## Al3Ti (I4/mmm), C at an interstitial site, tetragonal D0_22-ordered, space group I4/mmm (No. 139)
r2SCAN results
relaxation volume (256-site supercell): 6.2 Å³
distance from the defect atom to the nearest Al atom: 1.99 Å
Bader charge of the C defect atom: -3.03 e

## gas-phase reaction Hf(CH3)2Cp2 + Si(OH)(CH3)(OSiH3)2 → Hf(OSi(CH3)(OSiH3)2)(CH3)2Cp + CpH, second reactant: a molecular model of a silanol beside a methyl; surface modeled: a low-k organosilicate
ωB97M-V//ωB97X-D3(BJ) results
remark: not checked against measurements
reaction enthalpy at 298 K: -16.2 kJ/mol
Gibbs energy of reaction at 100 °C and 1 bar: -15.1 kJ/mol
Gibbs energy of reaction at 200 °C and 1 bar: -13.8 kJ/mol
Gibbs energy of reaction at 300 °C and 1 bar: -12.3 kJ/mol
Gibbs energy of reaction at 400 °C and 1 bar: -10.6 kJ/mol

## reaction AlH2(Me-amd)* → AlH2* + Me-amd* on Al-terminated θ-CuAl2(001), Me-amd: N,N'-dimethylacetamidinate
harmonic transition-state theory on RPBE//rev-vdW-DF2 results
remark: DFT didn't follow the whole path
log10 of the forward rate constant in s⁻¹ (200 °C): 10.9
log10 of the forward rate constant in s⁻¹ (300 °C): 11.6
log10 of the forward rate constant in s⁻¹ (400 °C): 12.1
log10 of the backward rate constant in s⁻¹ (300 °C, per site at unit coverages): 7.1
log10 of the reaction probability per collision from the gas (300 °C): -4.4

## the reaction ScCp3(g) + 3 Al(CH3)3(g) → Al3Sc(s) + 24/5 CpH(g) + 33/5 H2(g)
rev-vdW-DF2 results
remark: this method missed its lab check, putting depositions too far uphill
electronic reaction energy: 6.17 eV
reaction free energy with each gas at 1 bar (200 °C): 1.64 eV
reaction free energy with each gas at 1 bar (300 °C): 0.92 eV
reaction free energy with each gas at 1 bar (400 °C): 0.20 eV

## NiPZr2 (P21/m), r2SCAN-relaxed structure, b < a < c
r2SCAN + Boltzmann transport with a constant mean free path results
remark: this method missed its lab check; the bands' parts of the mean Hall coefficient nearly cancel, so unequal scattering could change even its sign; so anisotropic that a polycrystal's value can lie far from the mean
ordinary weak-field Hall coefficient at 295 K (negative if electron-like) (averaged over directions): 0.174 ×10⁻¹⁰ m³/C

## ruthenium in place of an molybdenum atom in amorphous Mo2C, avg. over sites
r2SCAN results
remark: not checked against measurements; a learned potential made the glass; sites were chosen for an easy hop of the host's atom
barrier to hop into a neighbouring Mo vacancy: 0.87 eV

## bare W(110) slab, Mo(CO)6 adsorbed on a full inhibitor layer of N,N-dimethylaniline (bound by PhNMe2 → C8H10N* + ½ H2; 2.0 per nm²), 1.48 nm² periodic slab model
transition-state theory on r2SCAN+rVV10 results
remark: not checked against measurements; with estimated vibrations
log10 of the rate constant of molecular desorption in s⁻¹ (150 °C): 12.6

## the gas-phase dissociation GeH(NH2) → Ge(NH2) + H
B2GP-PLYP-D3(BJ)//ωB97X-D3(BJ) results
remark: not checked against measurements
bond dissociation energy at 0 K: 2.85 eV